Simulation summary

crystal, symmetry, system, method, remark, ΔE vs. the undeformed cell [meV per atom], mean biaxial stress (tension positive) [GPa]
AlBN2, P-4m2, "+2% biaxial strain in the (001) plane, other dimensions held", PET-OMAD-S (machine-learned potential), -, 11.82, 11.26
Ni3In, P63/mmc, "+4.5% biaxial strain in the (11-20) plane, other dimensions held", HISS, doubtful, -4.719, 5.515